With MACE-MPA-0 (machine-learned potential), we obtain for scandium yttrium nitride (Sc<sub>5</sub>Y<sub>2</sub>N<sub>7</sub>) (space group C2/m, #12) a polycrystalline shear modulus in the Voigt-Reuss-Hill approximation of 145.1 GPa, a VRH Young's modulus of 344.4 GPa, a VRH Poisson's ratio of 0.187, a longitudinal wave velocity of the polycrystalline aggregate of 8.916 km s⁻¹, a polycrystalline shear wave velocity of 5.533 km s⁻¹ and an elastic-constant Debye temperature T<sub>D</sub> of 781.8 K.

Calculations on scandium gallium nitride (ScGaN<sub>2</sub>) (space group P3m1, #156) (fixed ScInN<sub>2</sub> cell) with SevenNet-0 (machine-learned potential) yield a polycrystalline shear modulus in the Voigt-Reuss-Hill approximation of 49.23 GPa, a VRH Young's modulus of 122.6 GPa, a C11 of 148.1 GPa, a C12 of 45.83 GPa, a C13 of 50.64 GPa and a C33 of 131.2 GPa.

Calculations on monoclinic InSe (space group C2/m, #12) with PBE+D3(BJ) yield a polycrystalline shear modulus in the Voigt-Reuss-Hill approximation of 18.73 GPa, a VRH Young's modulus of 47.33 GPa, an energy difference ΔE with respect to the R3m phase of -2.03 meV atom⁻¹ and a VRH Poisson's ratio of 0.263.

Calculations on SnGe3Si12 (space group Cm) with PET-MAD-S 1.6 (machine-learned potential) yield a polycrystalline shear modulus in the Voigt-Reuss-Hill approximation of 49.38 GPa, a VRH Young's modulus of 122.8 GPa, a VRH Poisson's ratio of 0.243, a theoretical Vickers hardness (H<sub>v</sub>, empirical model) of 7.456 GPa, a longitudinal wave velocity of the polycrystalline aggregate of 6.675 km s⁻¹ and a polycrystalline shear wave velocity of 3.889 km s⁻¹.

Calculations on zinc-blende SiGe with GFN1-xTB (tight binding) yield a polycrystalline shear modulus in the Voigt-Reuss-Hill approximation of 39.02 GPa, a VRH Young's modulus of 100.0 GPa, a C11 of 114.3 GPa, a C12 of 57.35 GPa and a C44 of 48.19 GPa.

With r2SCAN+rVV10, we obtain for magnesium cadmium mercury selenide (MgCdHgSe<sub>3</sub>) (space group P3m1, #156) a polycrystalline shear modulus in the Voigt-Reuss-Hill approximation of 14.49 GPa, a VRH Young's modulus of 39.79 GPa, a C11 of 77.32 GPa, a C12 of 42.91 GPa and a C13 of 37.33 GPa.

Calculations on Ge<sub>5</sub>S<sub>2</sub>Se<sub>2</sub>Te (space group R-3m, #166) with PET-OMat-S (machine-learned potential) yield a polycrystalline shear modulus in the Voigt-Reuss-Hill approximation of 27.25 GPa, a VRH Young's modulus of 70.17 GPa, a C11 of 85.20 GPa, a C12 of 39.52 GPa, a C13 of 40.95 GPa and a C33 of 82.02 GPa.

With PBE, we obtain for magnesium zinc oxide (MgZnO<sub>2</sub>) (space group P3m1, #156) a polycrystalline shear modulus in the Voigt-Reuss-Hill approximation of 44.42 GPa, a VRH Young's modulus of 118.9 GPa, an energy difference ΔE with respect to the Cm phase of 1.44 meV atom⁻¹, a polycrystalline shear wave velocity of 3.286 km s⁻¹ and an elastic-constant Debye temperature T<sub>D</sub> of 476.0 K.

Calculations on Li2TaSbO6 (space group P4/m) with PBE yield a polycrystalline shear modulus in the Voigt-Reuss-Hill approximation of 98.75 GPa, a VRH Young's modulus of 243.4 GPa, a C11 of 245.0 GPa, a C12 of 120.5 GPa and a C13 of 51.39 GPa.

Calculations on SrPbTi2O6 (space group Fm-3m) with PW91 yield a polycrystalline shear modulus in the Voigt-Reuss-Hill approximation of 107.9 GPa, a VRH Young's modulus of 270.7 GPa, a C11 of 319.1 GPa, a C12 of 116.3 GPa and a C44 of 112.4 GPa.

With PBE, we obtain for BaSr3F8 (space group Pm-3m) a polycrystalline shear modulus in the Voigt-Reuss-Hill approximation of 28.97 GPa, a VRH Young's modulus of 75.07 GPa, a C11 of 106.6 GPa, a C12 of 38.54 GPa and a C44 of 26.01 GPa.

Calculations on calcium chloride (CaCl<sub>2</sub>) (space group Fm-3m, #225) with SevenNet-0 (machine-learned potential) yield a polycrystalline shear modulus in the Voigt-Reuss-Hill approximation of 10.39 GPa, a VRH Young's modulus of 28.56 GPa, a C11 of 87.72 GPa, a C12 of 12.79 GPa, a C44 of 2.65 GPa and a VRH Poisson's ratio of 0.374.

Calculations on Sn2GeSiO8 (space group Cmmm) with rigid-ion Morse (force field) yield a polycrystalline shear modulus in the Voigt-Reuss-Hill approximation of 130.4 GPa, a VRH Young's modulus of 333.9 GPa, a VRH Poisson's ratio of 0.281, a longitudinal wave velocity of the polycrystalline aggregate of 8.284 km s⁻¹, a polycrystalline shear wave velocity of 4.576 km s⁻¹ and an elastic-constant Debye temperature T<sub>D</sub> of 696.4 K.

With LDA, we obtain for SiH (space group P-3m1, #164) a polycrystalline shear modulus in the Voigt-Reuss-Hill approximation of 23.05 GPa, a VRH Young's modulus of 54.70 GPa, a C11 of 125.3 GPa, a C12 of 35.64 GPa and a C13 of 9.70 GPa.

Calculations on ScGaAl2N4 (space group Cm) with PET-OMat-S (machine-learned potential) yield a polycrystalline shear modulus in the Voigt-Reuss-Hill approximation of 80.22 GPa, a VRH Young's modulus of 207.4 GPa, a VRH Poisson's ratio of 0.293, a longitudinal wave velocity of the polycrystalline aggregate of 8.356 km s⁻¹, a polycrystalline shear wave velocity of 4.524 km s⁻¹ and an elastic-constant Debye temperature T<sub>D</sub> of 658.4 K.

With MACE-MPA-0 (machine-learned potential), we obtain for aluminum tantalum niobium oxide (Al<sub>2</sub>TaNbO<sub>8</sub>) (space group Immm, #71) a polycrystalline shear modulus in the Voigt-Reuss-Hill approximation of 106.2 GPa, a VRH Young's modulus of 270.4 GPa, a VRH Poisson's ratio of 0.274, a longitudinal wave velocity of the polycrystalline aggregate of 7.589 km s⁻¹, a polycrystalline shear wave velocity of 4.236 km s⁻¹ and an elastic-constant Debye temperature T<sub>D</sub> of 638.0 K.

Calculations on spinel MgAl<sub>2</sub>S<sub>4</sub> with PBEsol yield a polycrystalline shear modulus in the Voigt-Reuss-Hill approximation of 35.18 GPa, a VRH Young's modulus of 92.74 GPa, a C11 of 109.0 GPa, a C12 of 72.88 GPa and a C44 of 54.82 GPa.

With PET-OMat-S (machine-learned potential), we obtain for Ru3Pt (space group Pm-3m) (on the lattice of Fe3Pt) a polycrystalline shear modulus in the Voigt-Reuss-Hill approximation of 243.4 GPa, a VRH Young's modulus of 616.8 GPa, a C11 of 672.4 GPa, a C12 of 326.0 GPa, a C44 of 305.7 GPa and a VRH Poisson's ratio of 0.267.

With PET-OMat-S (machine-learned potential), we obtain for TaNbCN (space group P3m1, #156) a polycrystalline shear modulus in the Voigt-Reuss-Hill approximation of 41.43 GPa, a VRH Young's modulus of 116.8 GPa, a C11 of 253.0 GPa, a C12 of 176.9 GPa, a C13 of 192.6 GPa and a C33 of 337.0 GPa.

Calculations on In2GaAlSe6 (space group P-6m2) with PBE (remark: doubtful) yield a polycrystalline shear modulus in the Voigt-Reuss-Hill approximation of 18.91 GPa, a VRH Young's modulus of 51.06 GPa, a C11 of 78.27 GPa, a C12 of 59.80 GPa, a C13 of 32.03 GPa and a C33 of 107.0 GPa.

Calculations on molybdenum manganese nitride (MoMnN) (space group I-4m2, #119) with MACE-MPA-0 (machine-learned potential) yield a polycrystalline shear modulus in the Voigt-Reuss-Hill approximation of 95.50 GPa, a VRH Young's modulus of 237.9 GPa, a C11 of 405.7 GPa, a C12 of 116.0 GPa, a C13 of 59.98 GPa and a C33 of 210.0 GPa.

With PET-MAD-S 1.6 (machine-learned potential), we obtain for InScN2 (space group Pna21) a polycrystalline shear modulus in the Voigt-Reuss-Hill approximation of 47.88 GPa, a VRH Young's modulus of 128.3 GPa, an energy difference ΔE with respect to the P3m1 phase of 3.30 meV atom⁻¹, a VRH Poisson's ratio of 0.339, a longitudinal wave velocity of the polycrystalline aggregate of 6.153 km s⁻¹ and a polycrystalline shear wave velocity of 3.034 km s⁻¹.

With r2SCAN, we obtain for cubic perovskite KMnF3 (space group Pm-3m) a polycrystalline shear modulus in the Voigt-Reuss-Hill approximation of 31.45 GPa, a VRH Young's modulus of 82.39 GPa, a largest local spin magnetic moment μ<sub>spin</sub> of 4.186 μ_B, a VRH Poisson's ratio of 0.310, a longitudinal wave velocity of the polycrystalline aggregate of 5.756 km s⁻¹ and a polycrystalline shear wave velocity of 3.022 km s⁻¹. Experiment gives KMnF3 (Pm-3m) a shear modulus of 30.96 GPa (perovskite, single crystal, 298 K, Hill average of single-crystal constants, ultrasonic pulse), an ordered moment of 5 μB (perovskite, for Mn), a Poisson's ratio of 0.294 (cubic perovskite, 298 K, Hill average of single-crystal elastic constants, ultrasonic pulse), a longitudinal speed of sound of 5.581 km/s (perovskite, single crystal, 298 K, Hill average of single-crystal constants, ultrasonic pulse) and a transverse speed of sound of 3.014 km/s (perovskite, single crystal, 298 K, Hill average of single-crystal constants, ultrasonic pulse).

With SevenNet-l3i5 (machine-learned potential), we obtain for Li2SbNbO6 (space group P4/m) a polycrystalline shear modulus in the Voigt-Reuss-Hill approximation of 89.77 GPa, a VRH Young's modulus of 221.5 GPa, a C11 of 220.8 GPa, a C12 of 112.9 GPa, a C13 of 47.11 GPa and a C33 of 407.8 GPa.

Calculations on rock-salt YN (space group Fm-3m) with PBE yield a polycrystalline shear modulus in the Voigt-Reuss-Hill approximation of 120.8 GPa, a VRH Young's modulus of 288.6 GPa, a C11 of 313.1 GPa, a C12 of 79.69 GPa and a C44 of 123.6 GPa.

Calculations on MgCd2Zn3O6 (space group Cm) with MACE-MPA-0 (machine-learned potential) yield a polycrystalline shear modulus in the Voigt-Reuss-Hill approximation of 30.05 GPa, a VRH Young's modulus of 82.32 GPa, a VRH Poisson's ratio of 0.370, a longitudinal wave velocity of the polycrystalline aggregate of 5.172 km s⁻¹, a polycrystalline shear wave velocity of 2.352 km s⁻¹ and an elastic-constant Debye temperature T<sub>D</sub> of 329.2 K.

Calculations on copper aluminum germanide (Cu<sub>6</sub>AlGe) (space group Pmm2, #25) with PET-OMAD-S (machine-learned potential) yield a polycrystalline shear modulus in the Voigt-Reuss-Hill approximation of 50.43 GPa and a VRH Young's modulus of 134.2 GPa.

With PET-OMat-S (machine-learned potential), we obtain for lithium lanthanum lead silicide (Li<sub>2</sub>La<sub>2</sub>PbSi<sub>2</sub>) (space group Cmc2<sub>1</sub>, #36) a polycrystalline shear modulus in the Voigt-Reuss-Hill approximation of 33.63 GPa, a VRH Young's modulus of 83.45 GPa, a VRH Poisson's ratio of 0.241, a longitudinal wave velocity of the polycrystalline aggregate of 4.181 km s⁻¹, a polycrystalline shear wave velocity of 2.442 km s⁻¹ and an elastic-constant Debye temperature T<sub>D</sub> of 282.1 K.

Calculations on MgBe2As2 (space group P-3m1) with LDA yield a polycrystalline shear modulus in the Voigt-Reuss-Hill approximation of 50.06 GPa, a VRH Young's modulus of 125.5 GPa, a C11 of 180.8 GPa, a C12 of 45.80 GPa and a C13 of 36.15 GPa.

With PET-OMat-S (machine-learned potential), we obtain for zinc-blende AlN a polycrystalline shear modulus in the Voigt-Reuss-Hill approximation of 125.4 GPa, a VRH Young's modulus of 308.4 GPa, a C11 of 289.5 GPa, a C12 of 140.4 GPa, a C44 of 177.6 GPa and a VRH Poisson's ratio of 0.230. In the lab, AlN (P63mc) shows a shear modulus of 127 GPa (typical polycrystalline ceramic, density 3.23 g/cm3) and a Poisson's ratio of 0.238 (ceramic). In the lab, AlN (hexagonal, P63mc) shows a Young's modulus of 308 GPa (ceramic).

With PET-MAD-S 1.6+D3(BJ) (machine-learned potential), we obtain for ruthenium phosphide (RuP<sub>2</sub>) (space group Pnnm, #58) (fixed FeP<sub>2</sub> cell) a polycrystalline shear modulus in the Voigt-Reuss-Hill approximation of 202.1 GPa, a VRH Young's modulus of 523.9 GPa, a VRH Poisson's ratio of 0.296, a longitudinal wave velocity of the polycrystalline aggregate of 9.762 km s⁻¹, a polycrystalline shear wave velocity of 5.254 km s⁻¹ and an elastic-constant Debye temperature T<sub>D</sub> of 756.0 K.

Calculations on scandium indium nitride (Sc<sub>5</sub>InN<sub>6</sub>) (space group P2/m, #10) with PET-MAD-S 1.6 (machine-learned potential) yield a polycrystalline shear modulus in the Voigt-Reuss-Hill approximation of 145.4 GPa and a VRH Young's modulus of 348.3 GPa.